Calculated properties

We ran r²SCAN+rVV10 on the reaction HfCp2Me2 → Hf(C5H5)Me2* + C5H5* (HfCp2Me2 = bis(cyclopentadienyl)dimethylhafnium) on bare Cu(111) surface (0.88 nm² surface unit cell) (remark: crowded by its periodic images) and found that its Hf-C distance at the transition state (a bond that the reaction breaks, shortest of 5) is 2.51 Å, its Hf-C distance at the transition state (a bond that the reaction breaks, longest of 5) is 4.62 Å and its lower bound on the transition state's imaginary frequency is 23 cm-1.